With B3LYP-D4/C-PCM, we obtain for the third intermediate in the aqueous cleavage of the Ge-O bond of Ge(OH)3-OGe(OH)3 (a cluster model of GeO2) by water (3 further explicit waters, in pure water, associative path; at this point: adduct) a r(Ge–O_leaving) of 2.088 Å.
Calculations on the first TS of the aqueous GeCl<sub>3</sub>-OGeH<sub>3</sub> + HF reaction (Ge-O bond breaking, cluster model of GeO<sub>2</sub>) (3 further explicit waters, etchant at 1 mol/L, associative path; at this point: Ge-F forms and 2 H transfers) with B3LYP-D4/C-PCM yield a r(Ge–O_leaving) of 1.751 Å, an imag. freq. (abs. value) of 184 cm^-1, a d(Ge–F) of the forming bond of 2.407 Å and a ∠(forming bond, bond to LG) of 80 °.
Calculations on the intermediate in the aqueous cleavage of the Ge-O bond of Ge(OH)3-OSiH3 (a cluster model of SiGe's oxide) by HF2⁻ (3 further explicit waters, etchant at 1 mol/L, associative path; at this point: adduct) with B3LYP-D4/C-PCM yield a r(Ge–O_leaving) of 1.860 Å, a germanium–fluorine distance in the new bond of 1.922 Å and a ∠(new ligand–central atom–leaving group) of 179 °.
Calculations on the first transition state (TS1) for aqueous Ge-O scission in the GeO<sub>2</sub> model cluster GeCl<sub>3</sub>-OGeH<sub>3</sub> by HF in the presence of H<sub>3</sub>O⁺ (3 further explicit waters, etchant at 1 mol/L, its parts already together, associative path; at this point: Ge-F forms and H transfer) with B3LYP-D4/C-PCM yield a r(Ge–O_leaving) of 1.760 Å, an imag. freq. (abs. value) of 168 cm^-1, a d(Ge–F) of the forming bond of 2.412 Å and a ∠(forming bond, bond to LG) of 79 °.